DFT results

## RuAl3 [P42/mnm]
r²SCAN shifted to the HSE06 gap results
calculated offset of the absorption onset above the band gap: 0.87 eV
direct absorption onset at α = 10 μm⁻¹: 1.44 eV
direct optical absorption coefficient α at λ = 589 nm: 36 per μm
ideal solar cell efficiency η (thickness L = 0.5 μm, direct absorption): 6.8 %

## C15H14O5S [P-1]
r²SCAN+rVV10 results
electron effective mass for density of states calculations: 13 m₀
conduction band effective density of states Nc at 300 K: 1.2e+21 per cm³
ΔE to next CB: 0.16 eV
mh*: 38 m₀
density of states effective mass of holes: 11 m₀
VB effective density of states at 300 K: 9e+20 per cm³

## Cu3In2GaSe6 [C2]
r2SCAN results
bulk modulus divided by modulus of rigidity: 2.47
P-wave velocity VP: 4.17 km s⁻¹
transverse sound velocity: 2.14 km s⁻¹
average elastic wave velocity vm: 2.40 km s⁻¹
TD: 249 K
minimum lattice thermal conductivity κ_min: 0.57 W/m·K

## Pd2CuIn [P4/mmm]
r2SCAN results
imaginary part of the dielectric constant due to interband transitions at 0.5 eV: 89
imaginary part of the dielectric constant due to interband transitions at 0.75 eV: 84
imaginary part of the dielectric constant due to interband transitions at 1 eV: 40
imaginary part of the dielectric constant due to interband transitions at 1.25 eV: 25
imaginary part of the dielectric constant due to interband transitions at 1.5 eV: 18
imaginary part of the dielectric constant due to interband transitions at 2 eV: 16